DFT results

HSE06 predicts that the (0001) surface plane of calcium iridate [R-3] (film thickness 14.5 Å) has a magnetic moment per atom of 0.2 Bohr magnetons per atom. PBEsol gives AgCo3IrAl3 [P4mm] a magnetic moment per atom of 0.5 Bohr magnetons per atom. LDA predicts that a slab model of the (010) surface of Co2Pt2NiAl (about 7 Å thick, orientation given in the ordered crystal's axes, with iron in place of the outermost aluminum) has a magnetic moment per atom of 1.0 Bohr magnetons per atom. vdW-DF-cx gives CuCl4 [C2/m] a magnetic moment per atom of 0.0 Bohr magnetons per atom. MS-B86bl predicts that Cu2MoCl6 [R-3] has a magnetic moment per atom of 0.2 Bohr magnetons per atom. rVV10 predicts that a (111) film of Pd2Ni6N (about 8 Å thick (on the ordered crystal's own axes), with Cu for the outermost Ni) has a magnetic moment per atom of 0.1 Bohr magnetons per atom. r²SCAN gives the (100) surface plane of Li2TlMnBr6 [P-1] (film thickness 10.4 Å) a magnetic moment per atom of 0.4 Bohr magnetons per atom. WC gives the (001) surface plane of ε-iron monosilicide [P213] (film thickness 8.8 Å) a magnetic moment per atom of 0.4 Bohr magnetons per atom. r²SCAN gives Eu2ZnIn3 [Cm] a magnetic moment per atom of 2.3 Bohr magnetons per atom. MS-PBEl predicts that Mn2TiSe4 [P-1] has a magnetic moment per atom of 1.4 Bohr magnetons per atom. PBEsol predicts that Sm2Ti2O5S2 [I4/mmm] has a magnetic moment per atom of 0.9 Bohr magnetons per atom. TM gives the (110) surface plane of CoNi4 [I4/m] (film thickness 7.8 Å) a magnetic moment per atom of 0.9 Bohr magnetons per atom.